With HSE06 ΔSCF on r2SCAN geometries, we obtain for the hydrogen–carbon complex (H_i–C_As) in zinc-blende gallium(III) arsenide in F-43m (charge 0, atom: As with 4 Ga at 2.40 to 2.48 Å, 3.5 Å from the defect) (remark: such values missed their lab check; one k-point can split like atoms by about 0.3 eV) a core-level As 3d binding-energy shift (relative to the perfect crystal) of 0.20 eV.
With r2SCAN ΔSCF, we obtain for As on C's site next to interstitial C in C in Fd-3m (charge -1, atom: As with 5 C at 1.79 to 1.99 Å, part of the defect) (remark: such values missed their lab check) a core-level As 3d binding-energy shift (relative to As on C's site at charge +1) of -3.12 eV, an initial-state part of the As 3d shift (relative to As on C's site at charge +1) of -2.85 eV and a final-state (screening) part of the As 3d shift (relative to As on C's site at charge +1) of -0.27 eV.